Calculated properties

When the reaction NiCp(NO)* → Ni(cyclo[CCHCHCHCH])(NO)* + H* on Ni-terminated δ-Ni2Si(100) (axes b < a < c) precovered with 3.8 Cl per nm² (supercell area of 1.05 nm²) is calculated with r2SCAN+rVV10//rev-vdW-DF2 (remark: the same calculation in rev-vdW-DF2 missed its lab check on clean surfaces' barriers; the layer rearranges into a higher form than its reference, and a lower one may exist; an adsorbate's ring lies on the surface, and has nearly left its metal; no saddle was found on the path), the proposed-path barrier height above the adsorbed initial state is 1.48 eV.
We ran rev-vdW-DF2 on the reaction SiI2CH3* → SiICH3* + I* on Si/Ti-terminated Ti5Si3(0001) (remark: this method missed its lab check; the program warned about an electronic state; no saddle was found on the path) and found that its proposed-path barrier height above the adsorbed initial state is 0.74 eV.
We ran optB88-vdW//rev-vdW-DF2 on the (CH3)2NNH2* fragmentation step giving N(CH3)2* + NH2* on an Pt(111) slab (remark: the same calculation in rev-vdW-DF2 missed its lab check; no saddle was found on the path) and found that its proposed-path barrier height above the adsorbed initial state is 0.57 eV and its highest energy on the proposed pathway, relative to the vapour-phase reactant is -1.20 eV.
When the reaction Ir(C2H4)2(Cp)* → Ir(cyclo[CCHCHCHCH])(C2H4)2* + H* on Ir(111) is calculated with r2SCAN+rVV10//rev-vdW-DF2 (remark: the same calculation in rev-vdW-DF2 missed its lab check; the barrier may be too low, as DFT didn't follow the whole path; no saddle, as the path falls straight to the products), the proposed-path barrier height above the adsorbed initial state is 0.17 eV.